[r2SCAN-D4//ωB97X-D3(BJ)] YCl3·NC5H5 → YCl3 + NC5H5 (gas phase), py: pyridine (remark: not checked against measurements): bond dissociation energy at 0 K = 1.62 eV
[r2SCAN-D4//ωB97X-D3(BJ)] WF5 + NiPr2 dissociation channel of the isolated WF5(NiPr2) molecule (remark: not checked against measurements): bond dissociation energy at 0 K = 3.17 eV
[PBE0-D3(BJ)//ωB97X-D3(BJ)] gas-phase dissociation SbH(tBu)2 → SbH(tBu) + tBu (remark: not checked against measurements): bond dissociation energy at 0 K = 1.90 eV
[r2SCAN-D4//ωB97X-D3(BJ)] gas-phase dissociation MnCp(CO)2(NH3) → MnCp(CO)(NH3) + CO (remark: not checked against measurements; the double hybrid and the other functionals disagree; a ground state's spin is unsure): bond dissociation energy at 0 K = 2.07 eV
[CCSD(T)//ωB97X-D3(BJ)] gas-phase dissociation Y(SMe)3 → Y(SMe)2 + SMe (remark: not checked against measurements): bond dissociation energy at 0 K = 3.88 eV
[CCSD(T)//ωB97X-D3(BJ)] ZrF4(OH2) → ZrF3(OH2) + F (gas phase) (remark: not checked against measurements): bond dissociation energy at 0 K = 6.78 eV
[r2SCAN-D4//ωB97X-D3(BJ)] the gas-phase dissociation SePhCl → SePh + Cl (remark: not checked against measurements): bond dissociation energy at 0 K = 2.47 eV
[PBE0-D3(BJ)//ωB97X-D3(BJ)] gas-phase dissociation Pt(OH)(dmap) → Pt(OH) + dmap, dmap: 1-dimethylamino-2-propoxo (remark: not checked against measurements): bond dissociation energy at 0 K = 3.95 eV
[PBE0-D3(BJ)//ωB97X-D3(BJ)] gas-phase dissociation Co(MeCp)(C4H6) → Co(MeCp) + 1,3-C4H6, ligand: butadiene (remark: not checked against measurements): bond dissociation energy at 0 K = 2.45 eV
[B2GP-PLYP-D3(BJ)//ωB97X-D3(BJ)] gas-phase dissociation NbHEt4 → NbEt4 + H (remark: not checked against measurements): bond dissociation energy at 0 K = 2.35 eV
[ωB97M-V//ωB97X-D3(BJ)] loss of the Me-amd ligand from gas-phase Mn(OH)(Me-amd) to give Mn(OH), Me-amd: N,N'-dimethylacetamidinato (remark: not checked against measurements): bond dissociation energy at 0 K = 3.90 eV
[CCSD(T)//ωB97X-D3(BJ)] the gas-phase dissociation YPhCl2 → YPhCl + Cl (remark: not checked against measurements): bond dissociation energy at 0 K = 5.35 eV
[ωB97M-V//ωB97X-D3(BJ)] the gas-phase dissociation Hf(SiH3)(NMe2)3 → Hf(SiH3)(NMe2)2 + NMe2 (remark: not checked against measurements): bond dissociation energy at 0 K = 4.43 eV
[r2SCAN-D4//ωB97X-D3(BJ)] gas-phase dissociation NbF5(thf) → NbF4(thf) + F, thf: tetrahydrofuran (remark: not checked against measurements): bond dissociation energy at 0 K = 5.69 eV
[ωB97M-V//ωB97X-D3(BJ)] gas-phase dissociation MgCp(iPr) → Mg(iPr) + Cp (remark: not checked against measurements): bond dissociation energy at 0 K = 3.59 eV
[PBE0-D3(BJ)//ωB97X-D3(BJ)] gas-phase dissociation ScCl2(OtBu) → ScCl2 + OtBu (remark: not checked against measurements): bond dissociation energy at 0 K = 5.12 eV
[B2GP-PLYP-D3(BJ)//ωB97X-D3(BJ)] ZrCl3(NiPr2) → ZrCl2(NiPr2) + Cl (gas phase) (remark: not checked against measurements): bond dissociation energy at 0 K = 5.18 eV
[B2GP-PLYP-D3(BJ)//ωB97X-D3(BJ)] gas-phase dissociation As(NH2)(OtBu)2 → As(NH2)(OtBu) + OtBu (remark: not checked against measurements): bond dissociation energy at 0 K = 3.33 eV
[ωB97M-V//ωB97X-D3(BJ)] the gas-phase dissociation PH(NEt2)2 → P(NEt2)2 + H (remark: not checked against measurements): bond dissociation energy at 0 K = 3.20 eV
[CCSD(T)//ωB97X-D3(BJ)] gas-phase dissociation SnCl2(NMe2) → SnCl(NMe2) + Cl (remark: not checked against measurements): bond dissociation energy at 0 K = 2.07 eV
[ωB97M-V//ωB97X-D3(BJ)] gas-phase dissociation Co(CO)(NO)(PMe3) → Co(NO)(PMe3) + CO (remark: not checked against measurements; far from the other functionals; spin-contaminated): bond dissociation energy at 0 K = 1.33 eV
[r2SCAN-D4//ωB97X-D3(BJ)] gas-phase dissociation LaH(OiPr)2 → La(OiPr)2 + H (remark: not checked against measurements): bond dissociation energy at 0 K = 2.66 eV
[r2SCAN-D4//ωB97X-D3(BJ)] the gas-phase dissociation Pt(C2Me2)(CO)2 → Pt(C2Me2)(CO) + CO, C2Me2: 2-butyne (remark: not checked against measurements): bond dissociation energy at 0 K = 1.62 eV
[r2SCAN-D4//ωB97X-D3(BJ)] the gas-phase dissociation La(NMe2)2(OH) → La(NMe2)(OH) + NMe2 (remark: not checked against measurements): bond dissociation energy at 0 K = 3.09 eV